compound  symmetry  system  observed  method  remark  result
strontium and tin co-doped GaN, hexagonal BN-like polymorph with planarity enforced, 16.7% and 16.7% of cation sites respectively  -  stress-free, one quasi-random Ga32Sr8Sn8N48 cell  -  DFT (LDA)  not checked against measurements  lattice constant a 3.492 Å; unit-cell edge c 4.806 Å
beryllium and hafnium co-doped GaN, rocksalt phase, at 25% and 25% of the cation sites, respectively  -  stress-free, one quasi-random Ga24Be12Hf12N48 cell  -  r2SCAN+rVV10  not checked against measurements  lattice constant a 4.333 Å
polar Pca2₁ phase of HfO2 with 6.25 cat.% Tb and compensating vacancies on 1.56% of O sites  -  stress-free, one quasi-random Hf30Tb2O63 cell  -  DFT (LDA)  not checked against measurements  lattice constant a 5.198 Å; lattice constant b 4.994 Å; unit-cell edge c 5.028 Å
ZB AlN containing 12.5% beryllium and 12.5% zirconium (cation basis)  -  stress-free, one quasi-random Al36Be6Zr6N48 cell  -  r2SCAN+rVV10  not checked against measurements  lattice constant a 4.403 Å
layered hexagonal (held flat) Zn0.67Mg0.33O with Be on 4.17% of the cation sites  -  stress-free, one quasi-random Zn30Mg16Be2O48 cell  -  DFT (LDA)  not checked against measurements  lattice constant a 3.372 Å; unit-cell edge c 4.321 Å
SiO2 (silica)  P42/mnm  rutile-type structure  a = 4.18, c = 2.66 Å (stishovite, 298 K)  DFT (r2SCAN)  -  a 4.186 Å; unit-cell edge length c 2.670 Å
rock salt GaN with P on 2.08% of the anion sites  -  stress-free, Ga48PN47 cell  -  DFT (LDA)  not checked against measurements  lattice constant a 4.206 Å
zb-Zn0.67Mg0.33O supercell with Na substituted at 8.33% of the cation positions and 4.17% of the O positions emptied to compensate  -  stress-free, one quasi-random Zn28Mg16Na4O46 cell  -  DFT (r2SCAN)  not checked against measurements  lattice constant a 4.599 Å
ZB ZnO containing 16.7% sodium and 16.7% boron (cation basis)  -  stress-free, one quasi-random Zn32Na8B8O48 cell  -  DFT-PBEsol  not checked against measurements  lattice constant a 4.489 Å
perovskite PbTiO3  -  (111) film at -2% biaxial strain, space group P1, pseudocubic axes a ≤ b ≤ c  -  r2SCAN+rVV10  not checked against measurements; functionals give different space groups; one mode may be slightly unstable  a 3.915 Å; lattice parameter b 3.922 Å; cell parameter along the c axis 3.981 Å; formula unit volume Vfu 61.10 Å³; average cation–anion–cation bond angle between linked octahedra 168.4 °; maximum absolute deviation of the lattice angles α, β, γ from 90° 1.3 °
zinc blende AlN:As with As on 8.33% of anion sites  -  stress-free, Al48N44As4 cell  -  DFT (r2SCAN)  not checked against measurements  lattice constant a 4.469 Å
zinc blende AlN with Be on 16.7% of the cation sites and Sn on 16.7% of the cation sites  -  stress-free, one quasi-random Al32Be8Sn8N48 cell  -  DFT (LDA)  not checked against measurements  lattice constant a 4.371 Å
perovskite (SrZrO3)_8 cell with Nd occupying 2 of the Sr positions and 1 more left vacant  -  lowest arrangement found, stress-free, space group Pm, pseudocubic axes a ≤ b ≤ c  -  DFT (LDA)  not checked against measurements  a 4.019 Å; lattice parameter b 4.040 Å; cell parameter along the c axis 4.055 Å; formula unit volume Vfu 65.83 Å³; average cation–anion–cation bond angle between linked octahedra 152.8 °; maximum absolute deviation of the lattice angles α, β, γ from 90° 0.9 °
polar orthorhombic (Pca21) Hf0.5Zr0.5O2 with La on 6.25% of the cation sites and H on 3.12% of the anion sites  -  stress-free, one quasi-random Hf15Zr15La2O62H2 cell  -  hybrid DFT (HSE06)  not checked against measurements  lattice constant a 5.283 Å; lattice constant b 5.076 Å; unit-cell edge c 5.109 Å
cubic zinc-blende ZnO with Hf substituted on 2.08% of the cation sites and 2.08% of the cation sites left vacant for charge compensation  -  stress-free, one quasi-random Zn46HfO48 cell  -  r2SCAN+rVV10  not checked against measurements  lattice constant a 4.549 Å
ZB AlN containing 8.33% lithium and 8.33% phosphorus (cation basis)  -  stress-free, one quasi-random Al40Li4P4N48 cell  -  DFT-PBEsol  not checked against measurements  lattice constant a 4.359 Å